First-principles data

We ran VASP (PBEsol, Makov-Payne) on fourfold-coordinated F next to Si in HfO2 at Δμ(O) = −3 eV (remark: Fermi level 2 eV below the conduction edge) and found that its formation energy is 1.26 eV.